DFT results

At the LC-ωPBE-D3(BJ)/SMD//B3LYP-D4 level, the aqueous cleavage of the Si-O bond of SiH(SiH3)2-OH (a cluster model of silicon) by HF2⁻ (extra explicit waters: 3, etchant: 1 M, mechanism: associative) (remark: this method missed its lab check; the change with temperature is unreliable) shows a log₁₀(k_TST/s⁻¹) per bond (80 °C, [etchant] = 1 M) of 2.5. At the RPBE//rev-vdW-DF2 level, the reaction CH3CH2CH2CH* → CH3CH2CH2C* + H* on Si-terminated CoSi2(111) shows an E_TS − E_IS, with the adsorbed reactant as initial state of 1.36 eV. According to transition-state theory on optB88-vdW//r²SCAN+rVV10, MoCl5 adsorbed on a full inhibitor layer of benzotriazole (bound by benzotriazole → C6H5N3*; 2.0 per nm²) on clean W(110) (in-plane cell area 1.48 nm²) (remark: not checked against measurements; with estimated vibrations) has an Arrhenius activation energy of molecular desorption at 400 °C of 1.88 eV, a base-10 logarithm of the rate constant for desorption of the intact molecule in s⁻¹ at 250 °C of 0.5, a base-10 logarithm of the rate constant for desorption of the intact molecule in s⁻¹ at 400 °C of 4.6 and a base-10 logarithm of the rate constant for desorption of the intact molecule in s⁻¹ at 550 °C of 7.1. At the ωB97X-D3(BJ) level, the transition state of the gas-phase oxidative addition RhCl(PF3) + NH3 → RhH(NH2)Cl(PF3) (triplet path) shows a length of the N-H bond being cleaved of 1.59 angstrom, a Mayer bond index of the breaking N···H bond of 0.35, a forming Rh–N bond length of 2.02 angstrom, a Mayer's bond order for the nascent rhodium-nitrogen bond of 0.64, a forming Rh–H bond length of 1.61 angstrom and a Mayer's bond order for the nascent rhodium-hydrogen bond of 0.62. According to r²SCAN ΔSCF on r²SCAN+rVV10 geometries, a surface O atom (bonded to Ir, and to C of the adsorbate; 0.9 Å above the adsorbate-free surface's top heavy atom) beside intact adsorbed CF on O-covered Ir(111) (0.25 ML, fcc sites, 2×2) (surface coverage 0.98 nm⁻²) (remark: its lab check passed, but had no case like this; at best metastable, as a reacted form is lower; a bond of the surface opens) has an E_B(O 1s) (E_F = 0, calibrated to one experimental line) of 531.01 eV. According to r²SCAN+rVV10, one HCl molecule in a-C:H with 36 at.% H (modeled as C96H54) (most favorable site in one cell, center to nearest glass atom 2.72 Å before insertion, shortest contact after insertion 2.26 Å for H–H, no thermal motion) (remark: the glass is a bond-switching model; for the intact gas, which may also react with the glass) has a net AIM charge on the molecule of -0.01 e, a molecular bond length d of 1.291 angstrom, a maximum host-atom displacement of 0.20 angstrom and a deformation energy of the glass of 0.02 eV. According to ωB97M-V//PBE0-D3(BJ), the gas-phase reaction HfBr2 → HfBr + Br (remark: not checked against measurements; spin-contaminated; spin-orbit coupling is treated only roughly) has a reaction enthalpy for bond cleavage at 298 K of 444.1 kJ mol⁻¹, a ΔG_rxn at 298 K and 1 bar of 408 kJ mol⁻¹, a ΔG_rxn at 500 K and 1 bar of 381 kJ mol⁻¹ and a ΔG_rxn at 700 K and 1 bar of 355 kJ mol⁻¹. According to transition-state theory on optB88-vdW//r²SCAN+rVV10, bis(ethylcyclopentadienyl)ruthenium adsorbed on a full inhibitor layer of benzoic acid (bound by PhCOOH + NH2* → C7H5O2* + NH3; 4.3 per nm²), less one molecule per cell, on amorphous Si3N4 with 4.3 NH2 and 4.3 NH per nm² (1.16 nm² cell) (remark: not checked against measurements; one patch of a glass that a learned potential made; the slab has a lower form; with estimated vibrations) has an Arrhenius activation energy of molecular desorption at 250 °C of 0.94 eV, a base-10 logarithm of the rate constant for desorption of the intact molecule in s⁻¹ at 150 °C of 7.0, a base-10 logarithm of the rate constant for desorption of the intact molecule in s⁻¹ at 250 °C of 9.2 and a base-10 logarithm of the rate constant for desorption of the intact molecule in s⁻¹ at 350 °C of 10.6. At the PBEsol ΔSCF on r²SCAN geometries level, Sn on Si's site next to interstitial C in diamond cubic Si [Fd-3m] (charge 0, atom: Si with 1 C at 1.79 Å, 3 Si at 2.32 to 2.64 Å and 1 Sn at 2.67 Å, 1.8 Å from the defect) (remark: such values missed their lab check; one k-point can split like atoms by about 0.3 eV; the frozen core may make Si's shifts 10 to 20% too large) shows a ΔBE(Si 2p) vs. defect-free bulk of 0.18 eV. At the rev-vdW-DF2 level, CH3OH* on Ru(0001) at an EtCp precoverage of 1.9 nm⁻² (slab cell with a surface area of 1.59 nm²) shows a net charge of the adsorbed species by Bader analysis of -0.10 e, an adsorbate-induced work function change of 0.11 eV and an upper end of the adsorbate's harmonic vibrational spectrum of 3264 1/cm. At the HISS level, one N atom replacing one O atom in amorphous In-Zn oxide (In:Zn atomic ratio 1:2) (site-averaged, Fermi level at the conduction band minimum (n-type limit), ½N2 and ½O2 references) (remark: a learned potential made the glass; not checked against measurements, and a related check on crystals missed; a single hole may be bound too weakly) shows an E_f (q = 0) of 4.80 eV. At the HSE06 on r²SCAN geometries level, an H atom (neighbours Zn at 1.62 Å (which has 3 O), Zn at 1.72 Å (4 O); nearest O at 2.89 and 3.06 Å) at an O vacancy holding two H (charge +2; as one H on metal and a hydroxyl; the missing O was bonded to 3 Zn; nearest metals Zn at 1.8 Å, Zn at 2.2 Å, Zn at 2.5 Å, Zn at 3.2 Å and In at 3.7 Å) in a-InGaZnO4 obtained at a quenching rate of 270 K ps⁻¹ (remark: such values missed their lab check, which had only other elements; a learned potential made the glass) shows a ²H C_Q of 0.065 MHz and a η (EFG) of 0.48. According to RPBE//rev-vdW-DF2, AlH(CH3) adsorbed on Al-terminated RuAl(100) precovered with 16.7 O per nm² (1.07 nm² cell) (remark: the same calculation in rev-vdW-DF2 missed its lab check on clean surfaces; the surface itself rearranges; the layer rearranges into a lower form than its reference; an adsorbed state may be short-lived; it binds differently on the clean surface) has an adsorption energy relative to that on the clean surface (positive = destabilized) of -2.45 eV. According to r²SCAN, an O atom (bonded to 3 Ga; 2.63 Å from the defect) at an O vacancy holding two H (charge +2; as one H on metal and a hydroxyl; the missing O was bonded to 4 Ga; nearest metals Ga at 1.8 Å, Ga at 2.1 Å, Ga at 2.2 Å, Ga at 2.4 Å and Ga at 3.3 Å) in Ga2O3 in the amorphous phase (remark: not checked against measurements; a learned potential made the glass; without the cell's charged background, about 0.2 eV higher per unit of positive charge; with the core hole its sign may differ) has an initial-state contribution to the O 1s binding energy shift from the average over O atoms in the defect-free film of 0.68 eV and an initial-state chemical shift of the O 1s XPS binding energy from the same atom's defect-free value of 0.41 eV. According to HSE06 ΔSCF on r²SCAN geometries, an O atom (neighbours Zn at 1.87 Å (which has 3 O), Ga at 1.88 Å (5 O), Zn at 2.09 Å (4 O), In at 2.36 Å (6 O); 2.41 Å from the defect) at an O vacancy (charge +2; the missing O was bonded to 1 Ga and 3 Zn; nearest metals Zn at 2.2 Å, Zn at 2.4 Å, Ga at 2.7 Å, Zn at 2.9 Å and In at 3.5 Å) in amorphous indium gallium zinc oxide with an atomic ratio of In:Ga:Zn = 1:2:1 (remark: not checked against measurements; a learned potential made the glass; without the cell's charged background, about 0.2 eV higher per unit of positive charge) has an O 1s BE shift vs. mean O BE of the defect-free film of -0.16 eV. According to HSE06 ΔSCF on r²SCAN+rVV10 geometries, an O atom (in C5H8O2; bonded to H and C) of reacted acetylacetone (enol) (turned into C6H11O2 (with CH3 from the slab, on Si)) on CH3-functionalized a-SiO2 with 4.1 Si-CH3 sites per nm² (surface coverage 0.69 nm⁻²) (remark: not checked against measurements; one small patch, and a learned potential made the glass; other products may be lower) has a core-level O 1s binding-energy shift (relative to O bonded to H and C in gaseous Hacac) of -1.13 eV. According to RPBE ΔSCF on r²SCAN+rVV10 geometries, an O atom (bonded to H and C, and to Mo of the surface) of intact adsorbed BuOH on clean Mo(110) (surface coverage 0.89 nm⁻²) (remark: not checked against measurements) has a core-level O 1s binding-energy shift (relative to O bonded to H and C in gaseous BuOH, after adding the adsorbate-free surface's work function) of -0.71 eV. At the r²SCAN on HSE06 geometries level, the point defect Fe_i in GaN (charge +3, spin 5/2, about C3v symmetry, nucleus: Ga with 4 N at 1.84 to 2.15 Å and 1 Fe at 2.43 Å, 2.43 Å from the atom with the most spin, mean of 3 alike) (remark: the isotropic part lacks core polarization; in a test radical the isotropic part was over 25% off the all-electron value) shows an A_iso(⁶⁹Ga) of -19.7 MHz and a dipolar hyperfine coupling T(⁶⁹Ga) (A∥ = A_iso + 2T) of -0.54 MHz. According to ωB97X-D3(BJ), gaseous SeBr4⁺ (doublet, rearranged, cation of: selenium tetrabromide) has a Se Hirshfeld charge of 0.42 e, a least positive Hirshfeld charge at a single Br center of 0.10 e, a max. Hirshfeld charge on one Br atom of 0.19 e, an unpaired spin population on selenium from Hirshfeld analysis of 0.59, a lowest Hirshfeld spin population (N_α − N_β) on one Br atom of 0.03 and a maximum Hirshfeld N_α − N_β on one Br atom of 0.15. According to optB88-vdW//rev-vdW-DF2, the loss of one H atom from adsorbed CH3CHCHC(CH3)O to the Al/Rh-terminated RhAl(110) surface, leaving CH3CCHC(CH3)O* and H* (remark: not checked against measurements) has a surface reaction energy ΔE, each adsorbate in its own cell of 0.38 eV. At the rev-vdW-DF2//r²SCAN+rVV10 level, the ligand transfer F* + BBr3 → Br* + BFBr2, which hands Br to a top Hf atom (originally bonded to 5 F and 3 O) on fluorinated (-111) facet of m-HfO2 carrying 18.3 F per square nanometre (1.31 nm² slab cell) (remark: r2SCAN+rVV10 missed its lab check on barriers; a lower path may exist; a surface atom is also pulled from its site; the product has a lower form; the starting site has a lower form; the surface is metastable, as it has a lower form) shows a highest overall barrier between any state and a later state, with the desorption step counted of 0.73 eV. According to ωB97M-V//PBE0-D3(BJ), gaseous WOCl has a ground-state spin multiplicity (2S+1) of 4. At the ωB97M-V//PBE0-D3(BJ) level, the gas-phase reaction Al(N(CH3)2)2(iPr-amd) → AlH(N(CH3)2)(iPr-amd) + CH3NCH2 (iPr-amd: N,N'-diisopropylacetamidinate) (remark: not checked against measurements) shows a reaction enthalpy at 298 K of 167.2 kJ mol⁻¹. According to r²SCAN, an O atom (bonded to 2 In and 1 Ga; 3.05 Å from the defect) at interstitial H (charge -1; as a hydroxyl; nearest metals Ga at 2.3 Å, In at 2.4 Å, In at 2.4 Å, Zn at 2.5 Å and Ga at 2.5 Å) in amorphous indium gallium zinc oxide with an atomic ratio of In:Ga:Zn = 2:2:1 (remark: such values missed their lab check; a learned potential made the glass; it may ionize in a larger cell; metals trap two of the electrons, and in HSE06 such forms are almost never as stable as charge +1) has a ¹⁷O QCC (C_Q) of 3.44 MHz and a η (EFG) of 0.51.